{"compound": "Ta3Nb3Pt2", "space_group": "R32", "system": "(10-10) surface, 10.5 Å film", "method": "HSE", "electron work function [eV]": 4.02}
{"compound": "Sn₂Ti₆O", "space_group": "Fm3̄m, no. 225", "system": "(111) facet, film thickness 14.3 Å", "method": "r²SCAN", "electron work function [eV]": 4.29}
{"compound": "AuCaAs", "space_group": "P6̄m2, no. 187", "system": "(112̄0) facet, film thickness 10.8 Å", "method": "r²SCAN+rVV10+SOC", "electron work function [eV]": 3.89}
{"compound": "Ga₂Pd₂PtRh", "system": "slab model of the (110) surface, thickness t ≈ 7 Å (ordered-cell indices), Sn substitution at the outermost Ga sites", "method": "GGA-PBEsol", "electron work function [eV]": 4.64}